Computed values

- OH-terminated α-cristobalite SiO2(101) with 4.9 OH nm⁻² as single silanols, reaction O-Al(iBu)2* → O-AlH(iBu)* + Me2C=CH2 (β-hydride elimination; following O-H* + Al(iBu)3 → O-Al(iBu)2* + isobutane; the grafted Al is bonded to one O and one OH of the surface), 1.63 nm² cell: transition-state theory on r2SCAN+rVV10 (remark: not checked against measurements; a higher saddle may lie on the way; the products lie above the transition state) lg(k/s⁻¹) for passage through the transition state at 100 °C -7.9, lg(k/s⁻¹) for passage through the transition state at 200 °C -3.4, lg(k/s⁻¹) for passage through the transition state at 300 °C -0.4, lg(k/s⁻¹) for passage through the transition state at 400 °C 1.7